Computed values

1. a-In–Ga–Zn–O with cation ratio In:Ga:Zn = 4:1:1, O atom (bonded to 2 In and 1 Ga; 2.71 Å from the defect) at interstitial H (charge +1; as a hydroxyl; nearest metals Ga at 2.3 Å, Ga at 2.6 Å, In at 2.7 Å, Zn at 3.2 Å and In at 3.2 Å): r²SCAN (remark: not checked against measurements; a learned potential made the glass; without the cell's charged background, about 0.2 eV higher per unit of positive charge; with the core hole its sign may differ) initial-state O 1s core-level binding energy shift relative to the O average in the defect-free film 0.04 eV, initial-state ΔBE(O 1s) vs. the same atom without the defect -0.04 eV
2. 4H-SiC(0001), with one H on each top Si atom, etch step (*C)3Si• + Cl2(g) → (*C)3SiCl + Cl(g) (the dangling bond taking Cl from Cl2), 0.98 nm² cell: HSE06-D3(BJ)//r²SCAN+rVV10 (remark: this method missed its lab check on barriers; its electronic state is in doubt; no saddle was found; on the hexagonally stacked one of this polytype's two terraces; semilocal DFT tends to lower or remove radicals' barriers) overall E$_{a}$ (max. rise from any state to a later one, incl. desorption) 0.24 eV
3. aminated monoclinic-phase HfO$_{2}$(001) surface with 3.8 nm⁻² bridging NH$_{2}$ plus 3.8 nm⁻² bridging OH, gain peak (mostly the bend of NH bonded to two Hf and Si) in the infrared difference spectrum (after less before, reacting groups only, field normal to the surface, 20 cm-1 line width) of the step N-H* + SiMe3(NMe2) → N-SiMe3* + HNMe2, 1.1 nm² cell: r²SCAN+rVV10 (remark: not checked against measurements; the product may have lower forms) gain in integrated IR intensity per cell, taken as that of one line of matching height 32 km/mol
4. HZO (HfZrO$_{4}$) (Pc), Ti$_{\mathrm{Hf}}$-F$_{\mathrm{O}}$, polar orthorhombic phase, Hf and Zr in alternate (001) planes, charge -1, spin 1, on the O site with 2 Hf and 1 Zr at a mean 2.11 Å, about C1 symmetry, nucleus: Hf with 7 O at 2.06 to 2.22 Å, 3.38 Å from the atom with the most spin: DD-PBE0 on HSE06 geometries N↑ − N↓ in the atom's Voronoi cell 0.009 electrons
5. α-cristobalite SiO$_{2}$(101) surface with 4.9 OCH$_{3}$ groups per nm², C atom (in C6H6N; bonded to H and 2 C; one of 5 alike) of reacted aniline (split into C7H9N (with CH3 from the slab, with no bond to the surface) and H (on O)), coverage 0.61 per nm²: r²SCAN ΔSCF on r²SCAN+rVV10 geometries (remark: its lab check passed, but had no case like this; other products may be lower) BE(C 1s) relative to E$_{vac}$ of the surface prior to adsorption (single-line experimental calibration) 289.08 eV
6. intermediate of the gas-phase ligand exchange Ga(CH3)3 + Al(N(CH3)2)3 → Ga(N(CH3)2)(CH3)2 + Al(N(CH3)2)2(CH3), singlet, with both the old and the new bonds: ωB97X-D3(BJ) aluminum–carbon distance for the bond that the reaction forms 2.11 angstrom, Mayer bond order of the new Al–C bond made by the reaction 0.71
7. 1T-HfS2 (P-3m1), Ir on Hf's site: r²SCAN+rVV10 (remark: the spin is unsure) no. of unpaired e⁻ (charge 0) 1, no. of unpaired e⁻ (charge -1) 0.0
8. Pt adatom on freestanding monolayer 1T-ZrS$_{2}$: rev-vdW-DF2 (remark: not checked against measurements) binding energy of the free neutral atom to the sheet (positive if bound) 4.96 eV
9. a-In–Ga–Zn–O with cation ratio In:Ga:Zn = 1:3:6, Zn atom (bonded to 4 O; 3.69 Å from the defect) at an O vacancy holding one H (charge +1; as H on metal; the missing O was bonded to 1 In, 1 Ga and 2 Zn; nearest metals Zn at 1.9 Å, Zn at 2.0 Å, Ga at 2.4 Å, In at 2.4 Å and Zn at 2.9 Å): HSE06 on r²SCAN geometries (remark: such values missed their lab check; a learned potential made the glass) nuclear quadrupole coupling constant C_Q of ⁶⁷Zn 20.3 MHz
10. O-deficient, Ga-doped monoclinic ZrO$_{2}$ (P21/c), 12.5% of cation sites holding Ga and 3.12% of O sites empty for charge neutrality, clamped to the polar phase's (111) plane at 0% biaxial strain, in its own lowest orientation, one quasi-random Zr28Ga4O62 cell: r²SCAN+rVV10 (remark: not checked against measurements; the monoclinic phase is strongly distorted) mean static dielectric constant at fixed strain 25.0, low-frequency clamped dielectric constant normal to the film, long axis at about 55° and twofold axis at about 55° to the normal, normal within its acute angle 21.2, mean optical dielectric constant 4.71, lowest principal low-frequency permittivity at constant strain, electronic plus ionic 17.1, middle eigenvalue of the static dielectric tensor at fixed strain 22.8, largest principal static dielectric constant at fixed strain 35.1
11. Mn substituting for Co at the coincidence interface of Si-terminated CoSi2(111) with N-terminated wurtzite AlN(000-1), one solute atom per 1.10 nm², matched at 9:13 surface cells, rotated by 13.9°, AlN strained by 0.7% and 0.7%: r²SCAN (remark: this method missed its lab check; an idealized interface, with no sites tried inside the AlN; the conductor would break within itself first; includes a transfer of charge that parted faces wouldn't have) free-surface minus interface segregation energy per solute atom (Rice-Wang, negative = embrittling), with the solute on the AlN fracture surface -1.23 eV, shift in the work of separation per unit interface area due to segregation, for cleavage leaving the solute on AlN -0.18 J m⁻²
12. amorphous Ga-Zn oxide (Ga:Zn = 1:5), Ga atom (bonded to 4 O; 3.78 Å from the defect) at an O vacancy with one H 2.3 Å away (charge -1; as H on metal; the missing O was bonded to 1 Ga and 3 Zn; the metals nearest to the vacant site are Zn at 1.3 Å, Ga at 1.5 Å, Zn at 2.0 Å, Zn at 2.4 Å and Zn at 3.5 Å): HSE06 on r²SCAN geometries (remark: such values missed their lab check; a learned potential made the glass; metals trap two of the electrons, and in HSE06 such forms are almost never as stable as charge +1; the sign means little, as η is near 1) C_Q(⁷¹Ga) -14.4 MHz
13. otherwise Cl-covered Ge(001) with a (2×1) reconstruction, reaction Br* + H* → HBr(g) (recombinative desorption) at the two atoms of one dimer (Ge-Br and Sn-H), 2.56 nm² cell: transition-state theory on RPBE//r²SCAN+rVV10 (remark: r2SCAN+rVV10 missed its lab check on barriers) log k (base 10, s⁻¹), 300 °C 4.3, log k (base 10, s⁻¹), 400 °C 5.6, log k (base 10, s⁻¹), 500 °C 6.6
14. ZnInGaO4 (R3m), Ba on Ga's site: DD-RSH-CAM (remark: the carriers may be the host's own; a charge may not be stable; the host's gap may be too wide; this method missed its lab check) trap level E$_{t}$ − E$_{v}$ (+1/0) 1.66 eV, trap depth E$_{c}$ − E$_{t}$ (+1/0) 2.82 eV
15. amorphous In-Ga oxide (In:Ga = 2:1), Ga atom (bonded to 4 O; 3.66 Å from the defect) at an O vacancy (charge 0; the missing O was bonded to 1 In and 2 Ga; nearest metals Ga at 1.7 Å, Ga at 2.0 Å, In at 2.4 Å, In at 2.9 Å and Ga at 3.7 Å): r²SCAN (remark: not checked against measurements; a learned potential made the glass; it may ionize in a larger cell; with the core hole its sign may differ) initial-state Ga 1s core-level binding energy shift relative to the Ga average in the defect-free film 0.37 eV, initial-state ΔBE(Ga 1s) vs. the same atom without the defect -0.01 eV
16. silicon carbodiimide nitride (Si$_{2}$CN$_{4}$) (Aea2), Pb$_{\mathrm{C}}$: r²SCAN Pb–N nearest-neighbour bond length for charge -2 2.04 angstrom, displacement of Pb from the lattice site in charge state -2 0.86 angstrom, Pb–N nearest-neighbour bond length for charge -3 2.07 angstrom, displacement of Pb from the lattice site in charge state -3 0.95 angstrom
17. pristine (010) facet of Pnma NiSi (smallest lattice constant b), surface Ni atom (bonded to 4 Si, and to C and Ni of the adsorbate; 0.3 Å above the adsorbate-free surface's top heavy atom) beside intact adsorbed Ni(CO)4, coverage 0.89 per nm²: RPBE ΔSCF on r²SCAN+rVV10 geometries (remark: its lab check passed, but had no case like this; the thin slab distorts; the surface is metastable, as it has a lower form; partly dissociated, with a bond stretched by over 18%; at best metastable, as a reacted form is lower) Ni 2p3/2 relative binding energy (substrate line set to zero) 0.06 eV
18. zircon-type hafnium silicate, K$_{\mathrm{Hf}}$: DD-RSH-CAM trap level E$_{t}$ − E$_{v}$ (-1/-2) 2.27 eV, trap depth E$_{c}$ − E$_{t}$ (-1/-2) 6.62 eV, trap level E$_{t}$ − E$_{v}$ (-2/-3) 2.72 eV, trap depth E$_{c}$ − E$_{t}$ (-2/-3) 6.17 eV
19. SiHI$_{2}$ on EtCp-precovered (1.9 nm⁻²) Co/Si-terminated CoSi(100), 1.56 nm² cell: rev-vdW-DF2 minimum adsorbate–surface I–Co distance 2.62 angstrom, minimum adsorbate–surface Si–Co distance 2.21 angstrom, r$_{max}$(I–Si), adsorbate-internal bonds 2.86 angstrom, Si–H bond length in the adsorbate 1.50 angstrom
20. w-aluminum nitride, v$_{\mathrm{Al}}$-Y$_{\mathrm{Al}}$, charge -1, spin 1, about Cs symmetry, nucleus: Y with 5 N at 2.10 to 2.59 Å, part of the defect, 4.19 Å from the atom with the most spin: HSE (remark: the isotropic part lacks core polarization) isotropic part of the ⁸⁹Y hyperfine tensor 1.00 MHz, axial component b of the ⁸⁹Y hyperfine tensor (where A∥ = a + 2b) -0.48 MHz
21. amorphous In-Ga-O with In:Ga = 3:1, O atom (bonded to 3 In; 3.63 Å from the defect) at an O vacancy holding one H (charge +1; as H on metal; the missing O was bonded to 3 In and 1 Ga; nearest metals In at 2.1 Å, Ga at 2.2 Å, In at 2.2 Å, In at 2.5 Å and In at 3.4 Å): r²SCAN (remark: such values missed their lab check; a learned potential made the glass) ¹⁷O quadrupolar coupling constant C_Q 4.55 MHz, η$_{Q}$ 0.52
22. shorted capacitor of polar (Pca21) Hf0.5Zr0.5O2 (001) on Ti-ended TiN(111) and under Nb-ended NbN(111), 8 cation planes thick, ordered alloy, rock-salt TiN and rock-salt NbN strained to fit the film, abrupt single-domain model, polarization counted from cubic fluorite, at the bottom electrode: LDA on r²SCAN+rVV10 geometries (remark: the same calculation in r2SCAN+rVV10 missed its lab check; an electrode reconstructed; a band edge may be pinned at the Fermi level; electrons in the film probably pin an interface's barrier; includes any change in the interface's bonding) ferroelectric modulation of the electron barrier height (polarisation away from minus towards the electrode) 0.38 eV
23. aqueous [Cu(C6H4N3)2]⁻, linear, singlet, ligand bound by 2 ring N; ligand, in any protonation state: benzotriazole: ωB97M-V/SMD//B3LYP-D4 with no outer waters HOMO energy -8.201 eV, lowest unoccupied MO energy (orbital may be spatially diffuse) 0.992 eV, ΔE$_{solv}$ (continuum model) -202.2 kJ mol⁻¹, electric dipole moment with respect to the center of mass 12.44 D
24. pristine Al(111), surface Al atom (bonded to 8 Al, and to 2 O of the adsorbate; 0.2 Å above the adsorbate-free surface's top heavy atom) beside reacted dicobalt hexacarbonyl tert-butylacetylene (rearranged), coverage 0.91 per nm²: RPBE ΔSCF on r²SCAN+rVV10 geometries (remark: its lab check passed, but had no case like this; other products may be lower) Al 2p3/2 core-level binding energy relative to E$_{F}$ (calibrated against one experimental peak) 73.63 eV, Al 2p3/2 relative binding energy (substrate line set to zero) 0.99 eV